Y4Mg3Zn [P4/mmm] was studied in DFT (r2SCAN), where its average QTAIM atomic volume of Y equals 22.2 Å3, its average QTAIM atomic volume of Mg equals 30.2 Å3 and its average QTAIM atomic volume of Zn equals 31.8 Å3.